Calculated properties

[rev-vdW-DF2] NbW2Si6 (space group Fmmm) (remark: doubtful: it includes the strain energy of another functional's geometry): formation energy per atom = -0.36 eV per atom
[DFT (PBEsol)] willemite-II silicon nitride, neutral nitrogen vacancy (V_N), 28-atom simulation cell, N-rich chemical potentials: formation energy = 5.46 eV
[DFT (PBEsol)] Ga4AlAs5 (space group Imm2), (100) surface, 6.0 Å film: surface energy σ = 0.76 J m⁻²
[PBEsol+D3(BJ)] In4TeSe2S (space group Pm), sheet, 2 monolayers (remark: doubtful): ionization potential (IP) = 5.70 eV
[r²SCAN+rVV10] MgCdSTe (space group Pmm2) (remark: doubtful): reciprocal of the direction-averaged inverse hole effective mass = 0.412 m₀
[PET-OMat-S (machine-learned potential)] HfZr2Ti2N5 (space group C2/m), neutral hafnium antisite on the zirconium site (Hf_Zr), 30-atom host supercell, chemical potentials taken from the elemental phases: formation energy = -0.11 eV
[HSE06@PBE] InGaSe2 (space group P3m1), sheet, 1 layer (remark: doubtful): ionization potential (IP) = 6.31 eV
[vdW-DF-cx] TiMoSi2 (010) (space group P2_1/m), 9.9 Å thick (remark: doubtful: it includes the strain energy of another functional's geometry): surface energy σ = 2.40 J m⁻²
[RPBE] Cs6TeSF2 (space group Fm-3m) (remark: doubtful: the cell and its end members may not have kept one structure): mixing enthalpy with respect to Pm-3m Cs3TeF and Pm-3m Cs3SF = 6.286 meV per atom
[r2SCAN meta-GGA] HfTiS2Se2 (space group P2/m) (remark: doubtful: it includes the strain energy of another functional's geometry): formation energy per atom = -1.50 eV per atom
[DFT (PBEsol)] TiGeO4 (space group Pmn2_1): V/N = 9.9 A^3/atom
[DFT (PBEsol)] CuAl2-type diiron boride (101), 6.4 Å thick: electron work function = 4.41 eV; vs observed: Fe2B (I4/mcm): work function 3.3 eV
[DFT-LDA] Pt2CdSn (space group P-6m2): bulk modulus B = 145 GPa
[MACE-MPA-0+D3(BJ) (machine-learned potential)] GaAl2N3 (space group P3m1), neutral nitrogen vacancy (V_N) (site 1 of 6), 48-atom host supercell, chemical potentials taken from the elemental phases: formation energy = 3.97 eV
[r²SCAN+D3(BJ)] Mo2S3Se (space group Imm2): lattice parameter a = 3.201 Å, b = 25.05 Å, unit-cell edge length c = 5.542 Å
[AM05] cadmium metaarsenate (CdAs2O6) (space group P-31m), (11-20)-oriented surface, 7.3 Å thick: calculated E_g^dir = 1.520 eV